{"formula": "O interstitial near the amorphous Al₂O₃/amorphous In₃GaZn₂O₈ interface", "case": "2.2 Å into the amorphous Al2O3 from interface 1, bonded to 1 Al + 1 In + 1 O at charge +2, bonded to 2 Al + 1 In at charge -2", "xc": "r2SCAN", "remark": "one site in one model; one charge is only metastable; the defect moves or rebonds away from this site; not converged with the cell's size; its depth differs with its charge; the same calculation in HSE06 missed its lab check", "trap energy ET − EV for the -1/-2 transition, with respect to the a-In₃GaZn₂O₈ valence band [eV]": 1.31}
{"formula": "In_Hf near the a-HfO₂/a-In₃GaZn₂O₈ interface", "case": "2.1 Å into the amorphous HfO2 from interface 1, at a site bonded to 8 O", "xc": "HSE06", "remark": "one site in one model; involves a charge at which the stack's own anions bond to each other; this method missed its lab check", "trap energy ET − EV for the +1/-1 transition, with respect to the a-In₃GaZn₂O₈ valence band [eV]": 0.98, "E_CBM(a-In₃GaZn₂O₈) − ε(+1/-1) [eV]": 1.29, "trap energy ET − EV for the +1/-1 transition, with respect to the a-HfO₂ valence band [eV]": 1.41, "E_CBM(a-HfO₂) − ε(+1/-1) [eV]": 4.14}